{"formula": "KSrSb", "sg": "P63/mmc, No. 194", "xc": "GGA-PBEsol", "B0 [GPa]": 27}
{"formula": "CsZnInCl6", "sg": "P312, No. 149", "xc": "DD-r2SCANH", "calculated band gap [eV]": 7.12}
{"formula": "ScNi4Zn", "sg": "F-43m, No. 216", "xc": "GGA-PBEsol", "formation energy per atom [eV/atom]": -0.42}
{"formula": "Ru3Rh2Co2", "sg": "C2/m, No. 12", "xc": "MACE-MPA-0 (machine-learned potential)", "lowest zone-center optical phonon frequency (negative if imaginary) [cm⁻¹]": 111.8}